{"formula": "Ru₂NbTi", "sg": "P4/mmm, no. 123", "case": "strained +1.2% in shear between [100] and [001]", "xc": "AM05", "density of electronic states g(E) within roughly 0.2 eV on either side of the Fermi level [states/eV per atom]": 0.997, "Fermi-surface average of vF [10⁵ m/s]": 3.281, "E(ε) − E(0) [meV/atom]": 0.607, "shear stress component [GPa]": 1.081}